With HSE06 ΔSCF on r²SCAN+rVV10 geometries, we obtain for a surface Hf atom (bonded to 6 O, and to Cl of the adsorbate; 0.9 Å below the adsorbate-free surface's top heavy atom; one of 2 alike) beside intact adsorbed SiCl4 on clean m-HfO₂(1̄11) (surface coverage 0.76 nm⁻²) (remark: its lab check passed, but had no case like this; its calibration, in a metal, may not carry over; at best metastable, as a reacted form is lower; less sure for a transition metal in a compound) a core-level Hf 4f7/2 binding energy (from the vacuum level of the adsorbate-free surface, calibrated to one measured line) of 21.71 eV.